Computed values

| compound | symmetry | case | method | remark | result |
|---|---|---|---|---|---|
| Rb2Er(SeO3)F3 | R3m | gap: G0W0 | the Bethe-Salpeter equation (on r²SCAN's bands, from G0W0's gap) | 4f levels left out | calculated photon energy of the first bright exciton (counted from G0W0's gap) 6.35 eV |
| KNa3InGa3BiSb15 | Pm | - | AMSET without the carriers' screening of phonons (r²SCAN's bands fitted to HSE06's, with spin-orbit coupling) | - | Seebeck coefficient with 10¹⁹ electrons per cm³ at 600 K by AMSET -363 μV/K; rate at which polar phonons scatter electrons in the pure crystal at 600 K 55.3 per ps; share of polar phonons in the pure crystal's scattering of electrons at 600 K 81 %; conductivity with 10¹⁹ electrons per cm³ at 600 K by AMSET 89 S/cm |